First-principles data

- In3Al2As5 (R3m): WC calculated minimum vertical band gap 0.245 eV